With GGA-PBE, we obtain for Ga2MnSi (Fm-3m, No. 225) (at the lattice parameters of Ni2MnSi) a magnetization M of 0.14 μ_B/atom.
Calculations on CoCrGe2 (P21) (-3% uniaxial strain along [001], other dimensions held) with GGA-PBE yield a magnetization M of 0.22 μ_B/atom.
Calculations on VFeS2F2 (Pmm2, No. 25) (at p = 8 GPa) with rev-vdW-DF2 yield a magnetization M of 0.00 μ_B/atom.
With GGA-PBE, we obtain for MnFe2CoB2 (Cm, No. 8) (-0.8% (001) biaxial strain) a magnetization M of 0.87 μ_B/atom.
With LAK, we obtain for YFeO3 (R-3c) a magnetization M of 0.98 μ_B/atom.
With DFT-LDA, we obtain for La2TiFeO6 (P4/mmm, No. 123) a magnetization M of 0.08 μ_B/atom.
Calculations on Na4PdCrO5 (Cmcm) with r2SCAN meta-GGA yield a magnetization M of 0.18 μ_B/atom.
With LDA (VWN), we obtain for CeCo2Ge2 (I4/mmm, No. 139) a magnetization M of 0.00 μ_B/atom.
With GGA-PBE, we obtain for MgNiO2 (P-3m1, No. 164) (remark: doubtful) a magnetization M of 0.33 μ_B/atom.
With GGA-PBEsol, we obtain for cubic V4GaS8 (uniaxial [001] strain of +2.4%) a magnetization M of 0.38 μ_B/atom. Measurements on unstrained V4GaS8 (F-43m) find a saturation moment per atom of 0.062 μB.
Calculations on Ba2LaIrO6 (R-3) (+2.4% biaxial strain in the (0001) plane, other dimensions held) with GGA-PBE yield a magnetization M of 0.20 μ_B/atom.
With GGA-PBEsol, we obtain for ordered VTa0.5Nb0.5O4 (Imm2, No. 44) (FM state) a magnetization M of 0.33 μ_B/atom.
With GGA-PBE, we obtain for MnFeCo6 (Fm-3m, No. 225) (at the lattice parameters of MnFePd6) a magnetization M of 2.16 μ_B/atom.
With GGA-PBEsol, we obtain for paraelectric hexagonal YMnO3 (P63/mmc) (spins ferromagnetic) a magnetization M of 0.80 μ_B/atom. Experimentally, YMnO3 (hexagonal, P63cm) has a saturation moment per atom of 0.04 μB (in a saturating field, average per Mn over oxygen-deficient strained film on Al2O3 with coexisting ferromagnetic and antiferromagnetic regions, SQUID magnetometry).
With r2SCAN meta-GGA, we obtain for Fe2MoO4 (Imma) a magnetization M of 0.29 μ_B/atom. Experimentally, Fe2MoO4 (inverse spinel, Fd-3m) has a saturation moment per atom of 0.0257 μB (0 K).
With GGA-PBE, we obtain for kieserite-type H2NiSeO5 a magnetization M of 0.22 μ_B/atom.